Calculated properties

compound	space group	method	result
LiMn(SO4)(OH)	P21/c, #14	r²SCAN+U	mean phonon frequency (Li) 379 cm-1; mean phonon frequency (Mn) 182 cm-1; mean phonon frequency (H) 1708 cm-1; mean phonon frequency (S) 683 cm-1; mean phonon frequency (O) 489 cm-1
Co2FeGa	Fm-3m, #225	r2SCAN meta-GGA	mean phonon frequency (Co) 222 cm-1; mean phonon frequency (Fe) 228 cm-1; mean phonon frequency (Ga) 198 cm-1
CsH3P2O6	P-1, #2	r2SCAN meta-GGA	mean phonon frequency (Cs) 51 cm-1; mean phonon frequency (H) 1460 cm-1; mean phonon frequency (P) 584 cm-1; mean phonon frequency (O) 478 cm-1
Mg2CoTa2O8	C2/c	r²SCAN+U	mean phonon frequency (Mg) 334 cm-1; mean phonon frequency (Co) 198 cm-1; mean phonon frequency (Ta) 182 cm-1; mean phonon frequency (O) 465 cm-1
C6H4CuN6O2	P21/m, #11	r²SCAN+rVV10	mean phonon frequency (Cu) 204 cm-1; mean phonon frequency (C) 891 cm-1; mean phonon frequency (O) 497 cm-1; mean phonon frequency (N) 720 cm-1; mean phonon frequency (H) 1677 cm-1
monoclinic Pt3Si	-	r2SCAN meta-GGA	mean phonon frequency (Pt) 113 cm-1; mean phonon frequency (Si) 307 cm-1
InMoO4	Cmmm	r²SCAN+U	mean phonon frequency (In) 176 cm-1; mean phonon frequency (Mo) 242 cm-1; mean phonon frequency (O) 443 cm-1
Ti3V2O9	C2/c, #15	r²SCAN+U	mean phonon frequency (Ti) 288 cm-1; mean phonon frequency (V) 283 cm-1; mean phonon frequency (O) 444 cm-1
Ni3Sn4	R-3m, #166	r2SCAN meta-GGA	mean phonon frequency (Ni) 176 cm-1; mean phonon frequency (Sn) 122 cm-1
Ag2NiCr3Se8	R-3m, #166	r2SCAN meta-GGA	mean phonon frequency (Ag) 99 cm-1; mean phonon frequency (Ni) 199 cm-1; mean phonon frequency (Cr) 211 cm-1; mean phonon frequency (Se) 152 cm-1
BaTi4O9	Pmmn, #59	r2SCAN meta-GGA	mean phonon frequency (Ba) 69 cm-1; mean phonon frequency (Ti) 320 cm-1; mean phonon frequency (O) 423 cm-1
SrCaN4	C2, #5	r2SCAN meta-GGA	mean phonon frequency (Sr) 135 cm-1; mean phonon frequency (Ca) 180 cm-1; mean phonon frequency (N) 472 cm-1
Co2Pd2O7	Fd-3m	r²SCAN+U	mean phonon frequency (Co) 185 cm-1; mean phonon frequency (Pd) 269 cm-1; mean phonon frequency (O) 460 cm-1
NaCuPO4	P212121	r2SCAN meta-GGA	mean phonon frequency (Na) 174 cm-1; mean phonon frequency (Cu) 202 cm-1; mean phonon frequency (P) 629 cm-1; mean phonon frequency (O) 503 cm-1
pyrochlore Gd2Zr2O7	-	r2SCAN meta-GGA	mean phonon frequency (Gd) 108 cm-1; mean phonon frequency (Zr) 223 cm-1; mean phonon frequency (O) 403 cm-1
Na4WO5	P-1, #2	r2SCAN meta-GGA	mean phonon frequency (Na) 220 cm-1; mean phonon frequency (W) 183 cm-1; mean phonon frequency (O) 443 cm-1
LuCuO2	R-3m, #166	r2SCAN meta-GGA	mean phonon frequency (Lu) 128 cm-1; mean phonon frequency (Cu) 158 cm-1; mean phonon frequency (O) 450 cm-1
Na5CaBr7	Cmcm, #63	r²SCAN+rVV10	mean phonon frequency (Na) 155 cm-1; mean phonon frequency (Ca) 144 cm-1; mean phonon frequency (Br) 90 cm-1
Li2WO4-I	-	r2SCAN meta-GGA	mean phonon frequency (Li) 404 cm-1; mean phonon frequency (W) 190 cm-1; mean phonon frequency (O) 462 cm-1
ZnNi4O5	Immm, #71	r²SCAN+U	mean phonon frequency (Zn) 183 cm-1; mean phonon frequency (Ni) 229 cm-1; mean phonon frequency (O) 408 cm-1
Rb2MnS2	Ibam, #72	r²SCAN+rVV10	mean phonon frequency (Rb) 77 cm-1; mean phonon frequency (Mn) 172 cm-1; mean phonon frequency (S) 198 cm-1
SrSc2O4	Cmcm, #63	r2SCAN meta-GGA	mean phonon frequency (Sr) 158 cm-1; mean phonon frequency (Sc) 280 cm-1; mean phonon frequency (O) 400 cm-1
HfS2	R-3m, #166	r²SCAN+rVV10	mean phonon frequency (Hf) 112 cm-1; mean phonon frequency (S) 265 cm-1
K4HgSb2	R-3m, #166	r²SCAN+rVV10	mean phonon frequency (K) 94 cm-1; mean phonon frequency (Hg) 64 cm-1; mean phonon frequency (Sb) 86 cm-1
Sr2Hf3S8	C2/m, #12	r²SCAN+rVV10	mean phonon frequency (Sr) 117 cm-1; mean phonon frequency (Hf) 111 cm-1; mean phonon frequency (S) 243 cm-1
B2AsP	P-4m2, #115	r2SCAN meta-GGA	mean phonon frequency (B) 661 cm-1; mean phonon frequency (As) 248 cm-1; mean phonon frequency (P) 404 cm-1
SrGe(BO3)2	R-3, #148	r2SCAN meta-GGA	mean phonon frequency (Sr) 132 cm-1; mean phonon frequency (Ge) 282 cm-1; mean phonon frequency (B) 907 cm-1; mean phonon frequency (O) 528 cm-1
FeNbS5	P21/m	r²SCAN+rVV10	mean phonon frequency 238 cm-1; Debye temperature of the mean phonon frequency 457 K; widest phonon gap 122 cm-1; zero point energy 44.3 meV/atom; isochoric specific heat at 298 K 0.499 J/(g K)
Cu2MnSnSe2S2	C2, #5	r2SCAN meta-GGA	mean phonon frequency (Cu) 112 cm-1; mean phonon frequency (Mn) 157 cm-1; mean phonon frequency (Sn) 137 cm-1; mean phonon frequency (Se) 151 cm-1; mean phonon frequency (S) 257 cm-1
RuB	Immm, #71	r2SCAN meta-GGA	mean phonon frequency (Ru) 221 cm-1; mean phonon frequency (B) 556 cm-1
LiAuI4	P21/c, #14	r²SCAN+rVV10	mean phonon frequency (Li) 196 cm-1; mean phonon frequency (Au) 101 cm-1; mean phonon frequency (I) 82 cm-1
C6H16Cl2N2	P21/c	r²SCAN+rVV10	mean phonon frequency (C) 851 cm-1; mean phonon frequency (H) 1718 cm-1; mean phonon frequency (N) 716 cm-1; mean phonon frequency (Cl) 120 cm-1